tantalum nitride Ta2N (space group P-3m1, #164), substrate-free layer, 0.7 nm thick, parallel to the (01-11) plane, 9-atomic-layer slab, Ta-terminated on both sides, unrelaxed spacing of 0.18 Å to the subsurface N layer by PBEsol + non-self-consistent spin-orbit coupling on rescaled r2SCAN geometries -> density of states at the Fermi level 0.410 states/(eV atom)
NbAs (space group I41md), free-standing 1.13 nm thick (112) film, 10 atomic layers, unlike faces with the top one Nb-terminated, with 3.2 F atoms/nm² adsorbed in an ordered layer on the top face by PBEsol on rescaled r2SCAN geometries (remark: functionals differ widely on its moments) -> N(EF) per atom of the conductor 0.621 states/(eV atom)
palladium silicide PdSi (space group Pnma, #62), freestanding NW (wire axis ∥ [001], D = 0.86 nm), Pd12Si12 per period, 24 atoms in total by PBEsol on rescaled r2SCAN geometries (remark: partly reconstructed from the ideal cut) -> density of states at the Fermi level 0.323 states/(eV atom)
Al (space group Fm-3m, #225), randomly distributed Re_Al substitutional defects, N_defects/N_sites = 2.9/100 by GGA-PBEsol -> density of states at the Fermi level 0.39 states/(eV atom)
intermetallic Cu2Al3 (space group P-3m1, #164), freestanding NW (wire axis ∥ [0001], D = 1.09 nm), Al19Cu13 per period, 32 atoms in total by RPBE on rescaled r2SCAN geometries -> density of states at the Fermi level 0.408 states/(eV atom)
intermetallic AuAl2 (space group Fm-3m, #225), freestanding NW (wire axis ∥ [110], D = 1.07 nm), Al14Au7 per period, 21 atoms in total by RPBE on rescaled r2SCAN geometries (remark: partly reconstructed from the ideal cut) -> density of states at the Fermi level 0.407 states/(eV atom)
titanium silicide TiSi2 (space group Fddd, #70), randomly distributed F_Si substitutional defects, 9% of Si sites, equivalent to 6.2 per 100 total lattice sites by r2SCAN on PBEsol geometries (remark: many defects may have changed form on relaxing) -> density of states at the Fermi level 0.41 states/(eV atom)
intermetallic Nb3Al (space group Pm-3n, #223), freestanding NW (wire axis ∥ [100], D = 0.83 nm), Al4Nb12 per period, 16 atoms in total by r²SCAN (remark: magnetic here, unlike the bulk, perhaps spuriously; another spin state competes; another spin state is nearly tied, and may conduct very differently) -> density of states at the Fermi level 0.290 states/(eV atom)
Rh (space group Fm-3m, #225), randomly distributed Sn_Rh substitutional defects, N_defects/N_sites = 12.0/100 by r2SCAN on PBEsol geometries -> density of states at the Fermi level 1.1 states/(eV atom)
Ru (space group P63/mmc), randomly placed W atoms on Ru sites, 3.1 per 100 lattice sites by LDA on PBEsol geometries -> density of states at the Fermi level 0.83 states/(eV atom)
intermetallic Pt2Al3 (space group P-3m1, #164), substrate-free layer, 0.52 nm thick, parallel to the (0001) plane, 5-atomic-layer slab, Al-terminated on both sides, unrelaxed spacing of 0.97 Å to the subsurface Pt layer by PBEsol + non-self-consistent spin-orbit coupling on rescaled r2SCAN geometries -> density of states at the Fermi level 0.340 states/(eV atom)
Mo2N (space group I41/amd), free-standing 1.12 nm thick (101) film, 18 atomic layers, both faces Mo-terminated and cut 0.94 Å above the next Mo/N layer by r²SCAN -> density of states at the Fermi level 0.668 states/(eV atom)
amorphous Ru50Ta50, melt-quenched by r2SCAN on PBEsol geometries (remark: a learned potential made the glass) -> density of states at the Fermi level 0.70 states/(eV atom)
Ir (space group Fm-3m, #225), randomly distributed Nb_Ir substitutional defects, N_defects/N_sites = 5.8/100 by GGA-PBEsol -> density of states at the Fermi level 0.85 states/(eV atom)
tungsten silicide WSi2 (space group I4/mmm, #139), substrate-free layer, 1.14 nm thick, parallel to the (110) plane, slab of 5 atomic layers, ordered O adlayer (5.6 atoms/nm²) on the top surface by r²SCAN -> N(EF) per atom of the conductor 0.470 states/(eV atom)
intermetallic NiAl (space group Pm-3m, #221), randomly distributed Cl_Ni substitutional defects, 6% of Ni sites, equivalent to 2.8 per 100 total lattice sites by LDA on PBEsol geometries -> density of states at the Fermi level 0.36 states/(eV atom)